We ran DFT (r2SCAN) on tetragonal BiZr$_2$Hf (space group I$\bar{4}$) and found that its plasma frequency is 1.26 eV, its rms Fermi velocity is 1.58 ×10⁵ m/s, its resistivity times mean free path is 53.9 ×10⁻¹⁶ Ω m², its lowest plasma frequency is 1.14 eV, its highest plasma frequency is 1.47 eV and its resistivity times mean free path along best axis is 40.8 ×10⁻¹⁶ Ω m².
When Zr(NH3)F4 (space group P-1) is calculated with r²SCAN+rVV10 shifted to the HSE06 gap, the refractive index at long wavelengths is 1.58, the electronic permittivity is 2.51, the refractive index at 589 nm is 1.60, the birefringence at long wavelengths is 0.049, the birefringence at 589 nm is 0.052 and the Abbe number is 71.
When cubic InFe$_6$Y$_{12}$ (space group Im$\bar{3}$) is calculated with DFT (r2SCAN), the electrons outside the atoms per formula unit is 0.78.
We ran hybrid DFT (HSE06) on trigonal CrAgRbO$_4$ (space group P31c) and found that its calculated band gap is 3.6 eV.
When triclinic CaHAt$_2$ (space group P$\bar{1}$) is calculated with hybrid DFT (HSE06), the calculated least direct gap is 4.41 eV, the calculated band gap with spin-orbit coupling is 3.42 eV and the calculated least direct gap with spin-orbit coupling is 3.42 eV.
When tetragonal NiTlLiF$_6$ (space group P4$_2$nm) is calculated with r²SCAN+U shifted to the HSE06 gap, the refractive index at 589 nm (across c) is 1.61 and the refractive index at 589 nm (along c) is 1.65.
When tetragonal In$_2$Ir$_3$Nb (space group P4/mmm) is calculated with DFT (r2SCAN), the elastic constant (C11) is 329 GPa, the elastic constant (C12) is 143 GPa, the elastic constant (C13) is 166 GPa, the elastic constant (C33) is 298 GPa, the elastic constant (C44) is 100 GPa and the elastic constant (C66) is 75.0 GPa.
When orthorhombic Ga$_2$CuEu (space group Cmcm) is calculated with DFT (r2SCAN), the plasma frequency is 3.38 eV, the rms Fermi velocity is 4.32 ×10⁵ m/s, the resistivity times mean free path is 19.8 ×10⁻¹⁶ Ω m², the lowest plasma frequency is 3.01 eV, the highest plasma frequency is 3.68 eV and the resistivity times mean free path along best axis is 18.2 ×10⁻¹⁶ Ω m².
We ran DFT (r2SCAN) on triclinic PdHgNa$_2$F$_6$ (space group P1) and found that its mean Bader charge (Na) is 0.91 e, its mean Bader charge (Hg) is 1.30 e, its mean Bader charge (Pd) is 1.11 e and its mean Bader charge (F) is -0.71 e.
When tetragonal Al$_2$Cu$_2$Ni$_2$VHf (space group P$\bar{4}$m2) is calculated with DFT (r2SCAN), the net magnetic moment is 0.0 μB per atom.
When Ca8ZnSn2 (space group C2/m) is calculated with DFT (r2SCAN), the nearest neighbours (Ca–Zn) is 3.13 Å and the nearest neighbours (Ca–Sn) is 3.18 Å.
When orthorhombic HfRbF$_5$ (space group Cmce) is calculated with r²SCAN shifted to the HSE06 gap, the refractive index at long wavelengths is 1.51, the electronic permittivity is 2.28, the refractive index at 589 nm is 1.52, the birefringence at long wavelengths is 0.025, the birefringence at 589 nm is 0.026 and the Abbe number is 98.